First-principles data

Calculations on the reaction O-H* + MoCp2H2 → O-MoH(C5H5)2* + H2 (MoCp2H2 = bis(cyclopentadienyl)dihydridomolybdenum) on a-Ta2O5 with a surface OH coverage of 4.7 per nm² (1.27 nm² surface unit cell, gas-phase pressure of 10 Pa) with transition-state theory on ωB97M-V//r²SCAN+rVV10 (remark: r2SCAN+rVV10 missed its lab check on sticking probabilities; a lower path may exist; a structure isn't fully relaxed; one patch of a glass that a learned potential made; the slab has a lower form) yield a base-10 logarithm of the per-site net rate in s⁻¹ at 150 °C, assuming no competing reactions of -5.2, a base-10 logarithm of the per-site net rate in s⁻¹ at 250 °C, assuming no competing reactions of -2.2, a base-10 logarithm of the per-site net rate in s⁻¹ at 350 °C, assuming no competing reactions of -1.8 and a base-10 logarithm of the per-site net rate in s⁻¹ at 450 °C, assuming no competing reactions of -1.7.
With transition-state theory on r²SCAN+rVV10, we obtain for the reaction Mo(PhEt)2 → MoC8H10(H)* + C8H10* (addition of the surface's O-H to its PhEt ligand and its Mo, with what it took from the surface in brackets, in which further bonds part too; Mo(PhEt)2 = bis(ethylbenzene)molybdenum) on TiN(111) covered by a complete O layer continuing the N sublattice, with H on one third of the O atoms (1.62 nm² surface unit cell, gas-phase pressure of 10 Pa) (remark: this method missed its lab check on sticking probabilities; other bonds change too) a base-10 logarithm of the per-site net rate in s⁻¹ at 150 °C, assuming no competing reactions of -9.9, a base-10 logarithm of the per-site net rate in s⁻¹ at 250 °C, assuming no competing reactions of -7.9, a base-10 logarithm of the per-site net rate in s⁻¹ at 350 °C, assuming no competing reactions of -6.8 and a base-10 logarithm of the per-site net rate in s⁻¹ at 450 °C, assuming no competing reactions of -6.0.